Ta2V3Mo (R-3m), point defect Zr_{V}, substitution level 1/12 | rMS-RPBEl (remark: doubtful: it includes the strain energy of another functional's geometry) | substitution energy: 1.70 eV
Ta5Te2, Nb substituting for Ta (next to 13 Ta and 1 Te) in a sheet, 1 in 20 | r2SCAN | substitution energy: -0.03 eV
BaScP2O8 (P-3m1), Si substituting for P, 1 in 6 | r2SCAN+SOC (remark: doubtful: it includes the strain energy of another functional's geometry) | substitution energy: 2.00 eV
RbMgBi (P4/nmm), point defect Te_{Bi}, substitution level 1/8 | AM05 | substitution energy: -0.36 eV
1T-SiTe2 (P-3m1), C substituting for Si, 1 in 9 | r2SCAN+D3(BJ) | substitution energy: 3.51 eV
Bi2Pd (Pa-3), point defect Sn_{Bi}, substitution level 1/16 | rev-vdW-DF2 (remark: doubtful: it includes the strain energy of another functional's geometry) | substitution energy: -0.07 eV
CsKMgPb (Pm), Ga substituting for Pb, 1 in 12 | r2SCAN+SOC (remark: doubtful: it includes the strain energy of another functional's geometry) | substitution energy: 1.35 eV
NbRuCo4 (F-43m), point defect Zr_{Nb}, substitution level 1/4 | HSE06 (remark: doubtful: it includes the strain energy of another functional's geometry) | substitution energy: -0.55 eV
FrY2F7 (Cmmm), point defect O_{F} (site 2 of 3), substitution level 1/21 | HSE06 | substitution energy: 4.11 eV
hexagonal CrSi2, point defect Cd_{Si}, substitution level 1/18 | SevenNet-l3i5 (machine-learned potential) | substitution energy: 2.77 eV
HfNi3Zn2 (P-3m1), point defect Cd_{Zn} (next to 3 Hf, 8 Ni and 3 Zn), substitution level 1/12 | PBEsol | substitution energy: 0.68 eV
Pd5Ag2Te (I4mm), I substituting for Te, 1 in 4 | r2SCAN+D3(BJ)-ATM+SOC (remark: doubtful: it includes the strain energy of another functional's geometry) | substitution energy: 1.43 eV
TiTaCr4 (F-43m), point defect Zr_{Ti}, substitution level 1/4 | BEEF-vdW | substitution energy: 0.35 eV
Au4Cu4Ge (I4/mmm), point defect Ga_{Au}, substitution level 1/12 | HSE06 (remark: doubtful) | substitution energy: -0.29 eV
NbW3Se7Te (P3m1), point defect I_{Se} (site 4 of 7), substitution level 1/21 | PET-OMat-S (machine-learned potential) (remark: doubtful: it includes the strain energy of another functional's geometry) | substitution energy: 0.39 eV
L12 Ni3Si, point defect Na_{Si}, substitution level 1/8 | PBEsol | substitution energy: 4.40 eV